[LAK + Boltzmann transport with a constant mean free path] Li2Ca in Fd-3m, r2SCAN structure (remark: the same calculation in r2SCAN missed its lab check): Hall carrier density at 295 K from the absolute value of the average Hall coefficient = 4.54 ×10²² cm⁻³, ratio of Hall mobility to mean free path (in nm) at 295 K = 1.23 cm² V⁻¹ s⁻¹
[r2SCAN + Boltzmann transport with a constant mean free path] BaMg4Si3 in P4/mmm, r2SCAN structure (remark: this method missed its lab check): Hall carrier density at 295 K from the absolute value of the average Hall coefficient = 0.0979 ×10²² cm⁻³, ratio of Hall mobility to mean free path (in nm) at 295 K = 5.56 cm² V⁻¹ s⁻¹
[r2SCAN with spin–orbit coupling + Boltzmann transport with a constant mean free path] tetragonal MgPt₅As in No. 123, r2SCAN structure (remark: the same calculation in r2SCAN missed its lab check): Hall carrier density at 295 K from the absolute value of the average Hall coefficient = 1.28 ×10²² cm⁻³, ratio of Hall mobility to mean free path (in nm) at 295 K = 2.74 cm² V⁻¹ s⁻¹
[HSE06 + Boltzmann transport with a constant mean free path] Lu5Sn3 in P63/mcm, r2SCAN structure (remark: the same calculation in r2SCAN missed its lab check; may not be converged): Hall carrier density at 295 K from the absolute value of the average Hall coefficient = 0.761 ×10²² cm⁻³, ratio of Hall mobility to mean free path (in nm) at 295 K = 2.10 cm² V⁻¹ s⁻¹
[HSE06 + Boltzmann transport with a constant mean free path] orthorhombic TaNiGe in No. 62, r2SCAN structure, axes b < a < c (remark: the same calculation in r2SCAN missed its lab check): Hall carrier density at 295 K from the absolute value of the average Hall coefficient = 2.29 ×10²² cm⁻³, ratio of Hall mobility to mean free path (in nm) at 295 K = 1.37 cm² V⁻¹ s⁻¹
[PBEsol + Boltzmann transport with a constant mean free path] tetragonal dizirconium silicide in No. 140, r2SCAN structure (remark: the same calculation in r2SCAN missed its lab check; so anisotropic that a polycrystal's value can lie far from the mean): Hall carrier density at 295 K from the absolute value of the average Hall coefficient = 2.19 ×10²² cm⁻³, ratio of Hall mobility to mean free path (in nm) at 295 K = 1.54 cm² V⁻¹ s⁻¹
[HSE06 + Boltzmann transport with a constant mean free path] beta-dimolybdenum nitride, r2SCAN structure (remark: the same calculation in r2SCAN missed its lab check; the lattice has imaginary phonons at 295 K in one or more functionals): Hall carrier density at 295 K from the absolute value of the average Hall coefficient = 4.57 ×10²² cm⁻³, ratio of Hall mobility to mean free path (in nm) at 295 K = 1.61 cm² V⁻¹ s⁻¹
[r2SCAN + Boltzmann transport with a constant mean free path] Heusler Cu₂HfAl, r2SCAN structure (remark: this method missed its lab check): Hall carrier density at 295 K from the absolute value of the average Hall coefficient = 2.79 ×10²² cm⁻³, ratio of Hall mobility to mean free path (in nm) at 295 K = 1.89 cm² V⁻¹ s⁻¹
[r2SCAN + Boltzmann transport with a constant mean free path] Lu2Pd2In in P4/mbm, r2SCAN structure (remark: this method missed its lab check; the bands' parts of the mean Hall coefficient nearly cancel, so unequal scattering could change even its sign): Hall carrier density at 295 K from the absolute value of the average Hall coefficient = 3.79 ×10²² cm⁻³, ratio of Hall mobility to mean free path (in nm) at 295 K = 0.842 cm² V⁻¹ s⁻¹
[LAK + Boltzmann transport with a constant mean free path] hexagonal Pt₃Tl₂ in No. 194, r2SCAN structure (remark: the same calculation in r2SCAN missed its lab check; the mean Hall coefficient's sign depends on the scattering that is assumed): Hall carrier density at 295 K from the absolute value of the average Hall coefficient = 0.732 ×10²² cm⁻³, ratio of Hall mobility to mean free path (in nm) at 295 K = 1.27 cm² V⁻¹ s⁻¹
[LAK + Boltzmann transport with a constant mean free path] cubic zirconium dodecaboride in No. 225, r2SCAN structure (remark: the same calculation in r2SCAN missed its lab check): Hall carrier density at 295 K from the absolute value of the average Hall coefficient = 2.72 ×10²² cm⁻³, ratio of Hall mobility to mean free path (in nm) at 295 K = 1.74 cm² V⁻¹ s⁻¹
[PBEsol + Boltzmann transport with a constant mean free path] cubic Li₂MgTl in No. 225, r2SCAN structure (remark: the same calculation in r2SCAN missed its lab check): Hall carrier density at 295 K from the absolute value of the average Hall coefficient = 8.83 ×10²² cm⁻³, ratio of Hall mobility to mean free path (in nm) at 295 K = 0.626 cm² V⁻¹ s⁻¹
[r2SCAN with spin–orbit coupling + Boltzmann transport with a constant mean free path] LuPtGe in Pnma, r2SCAN structure, axes b < a < c (remark: the same calculation in r2SCAN missed its lab check; so anisotropic that a polycrystal's value can lie far from the mean): Hall carrier density at 295 K from the absolute value of the average Hall coefficient = 2.61 ×10²² cm⁻³, ratio of Hall mobility to mean free path (in nm) at 295 K = 1.29 cm² V⁻¹ s⁻¹
[PBEsol + Boltzmann transport with a constant mean free path] orthorhombic HfNiSi in No. 62, r2SCAN structure, axes b < a < c (remark: the same calculation in r2SCAN missed its lab check): Hall carrier density at 295 K from the absolute value of the average Hall coefficient = 0.203 ×10²² cm⁻³, ratio of Hall mobility to mean free path (in nm) at 295 K = 3.10 cm² V⁻¹ s⁻¹
[LAK + Boltzmann transport with a constant mean free path] orthorhombic NbPS in No. 71, r2SCAN structure, axes a < b < c (remark: the same calculation in r2SCAN missed its lab check; so anisotropic that a polycrystal's value can lie far from the mean): Hall carrier density at 295 K from the absolute value of the average Hall coefficient = 1.56 ×10²² cm⁻³, ratio of Hall mobility to mean free path (in nm) at 295 K = 1.69 cm² V⁻¹ s⁻¹
[r2SCAN with spin–orbit coupling + Boltzmann transport with a constant mean free path] hexagonal RbAu₄In₆ in No. 187, r2SCAN structure (remark: the same calculation in r2SCAN missed its lab check): Hall carrier density at 295 K from the absolute value of the average Hall coefficient = 1.81 ×10²² cm⁻³, ratio of Hall mobility to mean free path (in nm) at 295 K = 1.85 cm² V⁻¹ s⁻¹